Simulation summary

bare (-111) surface of the monoclinic polymorph of HfO2, ordered monolayer of the thiol C11H24S (R-SH → RS* + H*, R = undecyl, H* on a surface anion), 4.58 molecules per nm², 2 per cell; r2SCAN+rVV10 on rev-vdW-DF2 geometries (remark: this kind of calculation missed its lab check; such changes were mostly too negative; protons moved, so the layer isn't quite the equation's product); ΔWF upon coating (vacuum-level offset, band bending not included) -0.78 eV
IrF dissociation step (IrF(a) → Ir(a) + F(a)) on Ir(111) with an existing oxygen adlayer of 7.8 atoms/nm², 1.03 nm² cell; RPBE//rev-vdW-DF2 (remark: the barrier may be too high, as the path starts above the reactants' lowest state); transition-state energy relative to the adsorbed reactant 1.10 eV; reverse barrier height, E_b,rev, from products at infinite separation on the surface 0.94 eV; transition-state destabilisation relative to the clean surface, both energies referenced to the gas (positive = less stable) 0.58 eV
diamond cubic Si [Fd-3m], Zn on Si's site next to a vacancy of Si, net spin 0 μB at charge 0 and 1 μB at charge -1; DFT-HSE06 (remark: it has rearranged away from the named sites; such barriers missed their lab check, and real ones can be far lower); Marcus electron-capture barrier, q = 0 0.97 eV
gaseous IrCl3, name: iridium trichloride; r2SCAN-D4//ωB97X-D3(BJ) (remark: not checked against measurements; a ground state's spin is unsure); first adiabatic ionization energy 9.19 eV; electron affinity E(optimized neutral) − E(optimized anion) 3.10 eV; VDE (anion) 3.28 eV
gas-phase reaction GeMe3(StBu) → GeMe3(SH) + Me2C=CH2; PBE0-D3(BJ) (remark: not checked against measurements); ΔH^‡(298 K), single step 223.4 kJ mol⁻¹; S_TS − S_reactants at 298 K and 1 bar, single step 22 J/(mol K)
cyclic C(CH2CH3)CH2CH2CH2CH adsorbed on Al-terminated RuAl(100); detailed balance with unit sticking on r2SCAN+rVV10//rev-vdW-DF2 (remark: the same calculation in rev-vdW-DF2 missed its lab check on binding energies); desorption rate constant at 200 °C, log10(k/s⁻¹) 9.6; desorption rate constant at 300 °C, log10(k/s⁻¹) 11.1; desorption rate constant at 400 °C, log10(k/s⁻¹) 12.1
anion fragmentation (SiCl3(OH)⁻ → SiCl3 + OH⁻, gas phase); ωB97M-V//ωB97X-D3(BJ) (remark: not checked against measurements); dissociation energy at 0 K 4.26 eV
amorphous InGaZnO4 with 6.9 OH per nm², reaction O-H* + ZnEt2 → O-ZnEt* + C2H6 (first ligand exchange), 1.16 nm² cell; r2SCAN+rVV10 (remark: one patch of a glass that a learned potential made); transition-state Bader charge of the reacting H atom 0.42 e; transition-state Bader charge of the reacting Zn atom 1.00 e; transition-state Bader charge of the reacting C atom -0.37 e
a-In2O3, In atom (bonded to 5 O at 2.06 to 2.33 Å), defect-free, quenched sample 1; LAK on r2SCAN geometries (remark: such values missed their lab check, which had only other elements; a learned potential made the glass); C_Q (e²qQ/h) of ¹¹⁵In 102 MHz
atomic S adsorbed on bare NiSi(010), in the setting Pnma, whose b is the shortest axis, coverage 0.89 per nm²; rev-vdW-DF2 (remark: not checked against measurements; the thin slab distorts; the surface is metastable, as it has a lower form; a bond of the surface opens); E_ads (negative for stable adsorption) -5.17 eV
amorphous Si3N4 with NH2 and NH surface densities of 4.3 and 4.3 nm⁻², etch step (*N)2(*NH)Si(NH2) + H2O(g) → (*N)(*NH)Si(NH2)(OH) + *NH (H2O breaking the Si-N back bond (to *N)), at the Si that starts bonded to N at 1.71, N at 1.71, N at 1.81 and N at 1.85 Å, whose 1.85 Å bond breaks, 1.16 nm² cell; HSE06-D3(BJ)//r2SCAN+rVV10 (remark: one patch of a glass that a learned potential made; one site of one small amorphous model; the surface is metastable, as it has a lower form); calculated HOMO–LUMO gap of the thin slab before the step, including surface states 4.34 eV; highest occupied orbital energy of the initial slab on the absolute vacuum scale -5.17 eV; vacuum-aligned LUMO level of the starting slab -0.83 eV; calculated band gap of the thin slab at the transition state, including surface states 4.52 eV
W (tungsten) [Im-3m], substitutional P on the W site at the 1/2⟨111⟩ 71° mixed dislocation, Burgers vector 1/2⟨111⟩, line along ⟨111⟩, glide plane (110), one defect per 8.2 Å of line; DFT-PBEsol (remark: the same calculation in r2SCAN missed its lab check); segregation energy to the dislocation, sign chosen so that positive means attraction 1.98 eV
dehydrated a-SiO2 surface carrying free OH groups (1.4 per nm²) alongside strained, exposed Si atoms, C atom (bonded to H, N and C; one of 2 alike) of intact adsorbed pyridine, coverage 0.69 per nm²; r2SCAN on r2SCAN+rVV10 geometries (remark: one small patch, and a learned potential made the glass; the surface is metastable, as it has a lower form; less sure, as electrons probably drifted into a level that the hole pulls down); Q_Bader of C (final state, incl. core-hole charge) -0.67 e; core-hole-induced increase in the adsorbate's Bader electron count (overestimates CT) 0.15
the gas-phase dissociation TeMe(NHMe) → Te(NHMe) + CH3; ωB97M-V//ωB97X-D3(BJ) (remark: not checked against measurements); dissociation energy at 0 K 2.13 eV
gaseous SnH2(thf), name: dihydrido(tetrahydrofuran)tin; ωB97M-V//ωB97X-D3(BJ); Sn 5p character of the excess-electron orbital in the fragmented anion 99 %; rms radius of the added electron's orbital after fragmentation of the anion 2.2 Å
HCN/hydroxylated α-Al2O3(0001), bridging OH density 15.3 nm⁻², coverage 0.73 per nm², intact; RPBE-D3//r2SCAN+rVV10 (remark: not checked against measurements); E_ads (negative for stable adsorption) -0.45 eV